{"compound": "cubic Ba2Sb", "space_group": "Fm-3m", "method": "r2SCAN", "formation enthalpy [eV per atom]": -1.07}
{"compound": "cubic Cu3HfSe4", "space_group": "P-43m", "method": "r2SCAN", "volume per atom [Å³ per atom]": 23.1}